formula & case & functional & remark & C_Q(¹⁷O) [MHz] & EFG asymmetry parameter η \\
\hline
low-density amorphous structure of InGaZnO$_4$ at 5.24 grams per cubic centimetre & O atom (bonded to 3 In and 1 Zn at 1.99 to 2.40 Å), defect-free, quenched sample 7 & r²SCAN & such values missed their lab check; a learned potential made the glass; the sign means little, as η is near 1 & 3.28 & 0.99 \\